According to DFT (r2SCAN), MgGeAs2 (magnesium germanium arsenide) [I-42d] has a Bader partial charge averaged over Mg sites of 1.59 e, a Bader partial charge averaged over Ge sites of 0.55 e and a Bader partial charge averaged over As sites of -1.07 e.